Crystal  Space group  System  Theory  Remark  Surface energy γ [J m-2]  experimental value
(100) Zn5SeTe4 surface  I-4, no. 82  4.7 Å thick  PBE  doubtful: it includes the strain energy of another functional's geometry  0.4  -
(010) Fe2Ni surface  Immm, no. 71  8.4 Å thick  r2SCAN  doubtful: it includes the strain energy of another functional's geometry  2.5  -
(100) ThCu2Ge2 surface  I4/mmm, no. 139  6.2 Å thick  r2SCAN  doubtful: it includes the strain energy of another functional's geometry  1.6  -
(010) MnP-type PdSi surface  Pnma, no. 62  5.2 Å thick  SevenNet-l3i5 (machine-learned potential)  -  1.2  -
(010) TiTaGe2 surface  Amm2, no. 38  7.6 Å thick  PBE  -  1.6  -
(010) InGa2P2As surface  Cm, no. 8  8.0 Å thick  vdW-DF  doubtful: it includes the strain energy of another functional's geometry  0.6  -
InGa3P4  P3m1  (11-20) surface, 9.9 Å film  r2SCAN  doubtful: it includes the strain energy of another functional's geometry  0.7  -
Ti2Pd3  Cmcm  (001) surface, 6.8 Å film  PBE  doubtful: it includes the strain energy of another functional's geometry  1.6  -
(001) rock salt ZrC surface  -  9.3 Å thick  PBEsol  -  1.8  ZrC (Fm-3m): mean surface energy 0.9 J/m²
(110) B2 HfOs surface  -  9.1 Å thick  MACE-MPA-0 (machine-learned potential)  -  2.3  -
(010) FeB-type HfSi surface  Pnma, no. 62  7.6 Å thick  PET-MAD-S 1.6 (machine-learned potential)  -  2.1  -
ZrHfO4  I-4m2  (100) surface, 4.0 Å film  MACE-MPA-0 (machine-learned potential)  -  0.8  -
(11-20) CdZnO2 surface  P3m1, no. 156  16.8 Å thick  SevenNet-0 (machine-learned potential)  -  0.5  -
(100) FeMoSi2 surface  P2_1, no. 4  9.3 Å thick  r²SCAN+rVV10  doubtful: it includes the strain energy of another functional's geometry  2.9  -
(100) SiO2 surface  I4_1/amd, no. 141  3.5 Å thick  PBEsol  doubtful: it includes the strain energy of another functional's geometry  0.9  SiO2 (phase not stated): mean surface energy 0.2577 J/m² (powder, filler surface in air, sum of dispersion and polar components, gravimetric wetting measurement)
(001) rock salt YAs surface  -  14.6 Å thick  PBEsol  doubtful: it includes the strain energy of another functional's geometry  0.8  -